{"compound": "Pd2NiAl3", "space_group": "P4/mmm", "method": "HSE06", "density of states N(E) averaged over approximately EF ± 0.2 eV [states/eV per atom]": 0.275}
{"compound": "Ti2WCu", "space_group": "P4/mmm", "method": "rMS-RPBEl", "density of states N(E) averaged over approximately EF ± 0.2 eV [states/eV per atom]": 0.980, "average Fermi velocity [10⁵ m/s]": 3.409}
{"compound": "Sc2N", "space_group": "P-3m1", "method": "MS-B86bl", "density of states N(E) averaged over approximately EF ± 0.2 eV [states/eV per atom]": 0.883, "average Fermi velocity [10⁵ m/s]": 2.483}
{"compound": "ordered In0.5Al0.5P0.5Sb0.5", "space_group": "R3m", "system": "biaxially strained by -2.4% in the (0001) plane", "method": "r2SCAN", "density of states N(E) averaged over approximately EF ± 0.2 eV [states/eV per atom]": 0.065, "E(ε) − E(0) [meV/atom]": 12.33, "average of the two in-plane principal stresses (tension taken as positive) [GPa]": -3.036}
{"compound": "Pt3Au2Cu", "space_group": "P-3m1", "system": "-1% uniaxial strain along [1-100]", "method": "r2SCAN", "density of states N(E) averaged over approximately EF ± 0.2 eV [states/eV per atom]": 0.486, "E(ε) − E(0) [meV/atom]": 1.066, "uniaxial stress (tension positive) [GPa]": -2.239}
{"compound": "VWPd2", "space_group": "Cmmm", "method": "HSE06", "density of states N(E) averaged over approximately EF ± 0.2 eV [states/eV per atom]": 0.447, "average Fermi velocity [10⁵ m/s]": 4.819, "G_Hill [GPa]": 117.9, "Young's modulus E in the Hill approximation [GPa]": 305.7, "Hill-averaged Poisson ratio": 0.296, "vL (polycrystal) [km s⁻¹]": 5.615}
{"compound": "Zr2TiNb6", "space_group": "Fmmm", "method": "PBEsol", "density of states N(E) averaged over approximately EF ± 0.2 eV [states/eV per atom]": 1.586}
{"compound": "InSnSb", "space_group": "F-43m", "method": "r2SCAN", "density of states N(E) averaged over approximately EF ± 0.2 eV [states/eV per atom]": 0.643, "average Fermi velocity [10⁵ m/s]": 9.751}